Formula; Symmetry; Case; Theory; Remark; Result
Hf2Se3S; -; 2D sheet; TPSS; doubtful: it includes the strain energy of another functional's geometry; mixing enthalpy ΔH_mix with respect to HfSe2 and HfS2 in the same 2D structure 1.654 meV atom⁻¹
(11-20)-oriented Zr2IrAuSn2 surface; No. 160; 4.5 Å film; DFT (LDA); -; electron affinity (EA) 4.22 eV
Hf2TiVSi8; No. 8; -; DFT-PBEsol; -; average bond length from Hf to its 10 closest atoms 2.718 Å
BN; P-6m2; sheet, 3 layers; DFT (LDA); -; VBM depth below vacuum 6.06 eV